Calculated properties

* Y3ZrO6 (R-3), (21-31) surface, ending in O over Zr, from the bulk band edges: HSE CBM depth below vacuum 2.45 eV
* α-Ti2Se (100), terminated by Se over TiSe: r²SCAN shift of the outer Se atoms toward the vacuum, relative to the slab midplane 0.03 Å
* β-RuP4 (P-1), C_P defect, 2i site at (0.27, 0.43, 0.45): r2SCAN with HSE06 band edges (remark: further charges may be stable) PL band width W(300 K) for electron capture by the 0 state 0.33 eV
* AlAs, Ca migration by the interstitial mechanism, zinc-blende, charge +2: r²SCAN energy barrier for migration in three dimensions 1.50 eV
* SrCuSeF (101) (P4/nmm), terminated by Sr over CuF: r²SCAN energy of filled surface states above the top of the valence band 0.13 eV, depth of empty surface states below the conduction band minimum 0.40 eV, isotropic part of the surface stress tensor (positive for tension) 0.0 N/m
* CdxZn1−xGeP2 (x = 0.625) (I-42d), configurationally random alloy: r²SCAN ΔH_mix 10.8 meV per atom, mixing enthalpy interaction parameter 0.185 eV per shared site, ρ 4.43 g/cc, relative excess volume V^E/V_Vegard 0.0 %
* β-Ga2O3, Mg_Ga-Ca_Ga pair: HSE (−/0) charge transition level above the VBM 1.04 eV, (−/0) charge transition level below the CBM 3.14 eV, (2−/−) charge transition level above the VBM 1.15 eV, (2−/−) charge transition level below the CBM 3.03 eV
* Hf2TiIr2In3 (Amm2), (011) surface, ending in half a plane of HfIn over In: r²SCAN E_vac − E_F 4.27 eV
* Mg5CdS6 (C2/m), H_i defect, growth conditions most conducive to defect formation: r2SCAN with HSE06 band edges (remark: further charges may be stable) formation energy at the VBM for charge state +1 0.35 eV, formation energy at the VBM for charge state -1 5.52 eV
* alpha-quartz SiO2 (P3221), V_O-Zr_Si pair: r²SCAN E_b ((Zr_Si–V_O)^{×} formed from Zr_Si^{×} + V_O^{×}, isolated defects minus complex) 0.08 eV, E_b ((Zr_Si–V_O)′ formed from Zr_Si′ + V_O^{×}, isolated defects minus complex) 0.77 eV
* Cu2NiF5 (Cmcm), (010) surface, ending in 2 F over 2 Cu: r²SCAN γ_surf 0.29 J/m²
* SrNb8O14 (100) (Pbam), terminated by 3 O (out of 4 O) over O (out of 4 O), 4 Nb, SrO6, 4 Nb, 4 O and 4 O: r²SCAN E_vac − E_F 5.20 eV
* 3R-AgFeO2 (01-12), terminated by O over AgFe, from the bulk band edges: HSE valence band maximum below the vacuum level 6.13 eV
* CaMn2Bi2 (10-1) (P21/m), terminated by Bi over Mn, from the bulk band edges: HSE CBM depth below vacuum 3.46 eV
* Cu2ZrF8 (011) (I222), terminated by F over CuF: r²SCAN energy of filled surface states above the top of the valence band 0.23 eV, depth of empty surface states below the conduction band minimum 0.63 eV, isotropic part of the surface stress tensor (positive for tension) 0.0 N/m
* monoclinic double perovskite Sr2InNbO6, Nb_In defect: r2SCAN with HSE06 band edges (remark: further charges may be stable) no. of unpaired electrons for defect charge +2 0.00, no. of unpaired electrons for defect charge +1 1, no. of unpaired electrons for defect charge 0 2, no. of unpaired electrons for defect charge -1 3
* Nb7Ru6B8 (P6/m), (21-30) surface, ending in Nb (out of Nb3B2) over Ru, half a plane of Nb4B4, B, Ru, Ru, Nb2B2 (out of Nb3B2) and Ru: r²SCAN shift of the outer Nb atoms toward the vacuum, relative to the slab midplane -0.30 Å
* C17H11NdO11 (P-1): r2SCAN+rVV10 (remark: 4f levels left out) exfoliation energy (E_exf) 23.1 meV Å⁻², energy cost per atom of exfoliating a layer 36 meV per atom, exfoliation energy E_exf with the layer frozen at its bulk geometry 30.7 meV Å⁻², ionisation energy of the monolayer 5.92 eV
* CaPtSi3 (100) (I4mm), terminated by CaPtSi3 over CaPtSi3: r²SCAN isotropic part of the surface stress tensor (positive for tension) 1.5 N/m
* bismuthinite (Bi2S3) (Pnma), N_S defect, Wyckoff position 4c at (0.21, 0.25, 0.31), growth conditions giving the defect its lowest formation energy: r2SCAN+rVV10 with HSE06 band edges formation energy at the VBM for charge state +3 0.70 eV, formation energy at the VBM for charge state +2 1.45 eV, formation energy at the VBM for charge state +1 2.22 eV, formation energy at the VBM for charge state 0 3.39 eV, formation energy at the VBM for charge state -1 3.89 eV
* wurtzite ZnSe (10-10) (P63mc), terminated by ZnSe over ZnSe: r²SCAN γ_surf 0.38 J/m² [lab value: ZnSe (F-43m): surface energy = 0.6 J/m² ((110) face, fracture energy, fracture experiments)]
* GeSeS (P21/c), S_Se defect, growth conditions most conducive to defect formation: r2SCAN+rVV10 with HSE06 band edges formation energy at the VBM for charge state 0 0.04 eV
* YxGd1−xTiO3 (x = 0.875) (Pnma), configurationally random alloy: r2SCAN+U mean magnitude of m_s(Gd) inside atomic spheres 6.82 μ_B, mean magnitude of m_s(Ti) inside atomic spheres 0.68 μ_B
* Ti5Se4 (I4/m), (110) surface, ending in Se over Ti: r²SCAN shift of the outer Se atoms toward the vacuum, relative to the slab midplane 0.03 Å